[LAK on r2SCAN geometries] low-density amorphous InGaZnO4 (4.75 g/cm³), Ga atom (bonded to 4 O at 1.78 to 1.97 Å), defect-free, quenched sample 1 (remark: such values missed their lab check; a learned potential made the glass): quadrupole coupling C_Q of ⁷¹Ga = 27.3 MHz